Crystal; Symmetry; Case; Method; Remark; EA [eV]
monoclinic SrSbO₂Cl(010) surface; P2₁/m; slab thickness = 4.2 Å; r2SCAN+rVV10; -; 2.7
ZrTeS₄; -; Sb incorporated on the S sublattice (next to 2 Te and 1 Zr) in a sheet, 1 out of 48; r2SCAN+D3(BJ)-ATM; doubtful: the cells may differ in a second way, such as a distortion that only some of them made, so their differences needn't come from the stated change; 5.9
monoclinic Ag₂CdSiSeTe₃(010) surface; Cm; slab thickness = 8.8 Å; HISS+SOC; -; 4.1
monoclinic ordered In₀.₅Ga₀.₅S(100) surface; C2/c; slab thickness = 11.7 Å; MGGAC; -; 4.8
trigonal Hf₂CN₄(10-11) surface; P-3m1; slab thickness = 11.3 Å; HSE; -; 2.4
Sr2Ta2O7; C2/m; (110) surface, 5.6 Å film; HSE; -; 2.1
monoclinic B₂S₂O₉; C2; two-dimensional structure, N = 2 layers; rVV10; -; 3.1
CdZn2STe2; P3m1; (11-20) surface, 6.4 Å film; HSE12; -; 3.3
orthorhombic Mg₂ZnO₃(010) surface; Cmmm; slab thickness = 19.1 Å; r2SCAN+rVV10; -; 2.3
KScSe2; R3m; (11-20) surface, 17.7 Å film; mBEEF; -; 2.7
orthorhombic K₂NaI₃(100) surface; Immm; slab thickness = 7.2 Å; GGA-PBEsol; -; 2.1
tetragonal Cd₂Hg₂ZnTe₅(100) surface; I-4m2; slab thickness = 4.5 Å; BEEF-vdW; -; 3.9
triclinic AlIn₂Se₃; P1; two-dimensional structure, 1L; vdW-DF-C09; -; 3.9
Po3Bi2; R-3m; sheet, 1 layer; HSE06+D3(BJ); -; 4.3
orthorhombic CdSnSCl₂; Cmcm; two-dimensional structure, 1L; HSE; -; 2.8
BiSbTe₃; -; neutral Te-site vacancy (next to 3 Bi and 3 Sb) in a sheet, 20-atom supercell; PBE0@PBE; doubtful; 4.0